When the reaction Si-O + HBr → Si-Br + H-O of one molecule with one Si-O bond in organosilicate glass (SiCOH) with one methyl group to three Si (modelled as Si30C10O55H30) (at one 1.65 Å bond picked for a low transition state, with the attacked Si bonded to 3 O and 1 C, and the leaving O to 2 Si at an angle of 122° to the bond, at the transition state) is calculated with r2SCAN+rVV10 (remark: the glass is a bond-switching model), the Bader atomic charge Q of the attacked silicon centre is 2.99 e, the Bader charge of the leaving oxygen is -1.50 e, the QTAIM charge of the molecule's Br atom is -0.67 e and the Bader charge of the transferred hydrogen is 0.67 e. We ran rev-vdW-DF2 on outward diffusion of P at the Si-terminated tetragonal WSi2(112) surface (1.2 P atoms/nm², from its most stable site 2.15 to 4.3 Å deep to that up to 2.15 Å deep) (remark: not checked against measurements; metastable, as a structure with a displaced host atom lies over 1 eV lower; the saddle leads to a state with a displaced host atom; not the effective barrier, as the route passes a lower minimum that would trap the atom) and found that its transition-state energy relative to the initial state, excluding zero-point energy is 0.00 eV. When the band of the bend of CH bonded to two C and Ru (mixed with the C-C stretch of CH bonded to two C and Ru; the 4th highest in wavenumber of 6 such; 2 modes per cell) at the reacting site after the step RuCp2 → Ru(C5H5)* + C5H5* on Mo(110) with no preadsorbed species (1.1 nm² cell) is calculated with r2SCAN+rVV10 (remark: the product may have lower forms), the band composition (share of the assigned motion) is 56 %. When solid Fe(C5H7O3)3 (C5H7O3 has SMILES COC(=O)C=C(C)[O-]) (molecular crystal, space group P-1, 2 formula units per primitive cell, hypothetical packing copied from the Al analogue) is calculated with r2SCAN+rVV10//rev-vdW-DF2 (remark: the same calculation in rev-vdW-DF2 missed its lab check on differences between like compounds), the ΔE_sub (static, no vibrations) is 149.2 kJ mol⁻¹ and the molar sublimation enthalpy Δ_subH_m(298 K) is 144.6 kJ mol⁻¹.